DFT results

We ran r²SCAN on O1 Ti2 Zr1 in Cmmm, #65 and found that its mass per unit volume is 5.69 g/cm³, its energy above the lowest-energy combination of other phases is -30 meV atom⁻¹, its atomisation energy per atom is 6.02 eV/atom and its DOS at EF is 0.58 per eV per atom.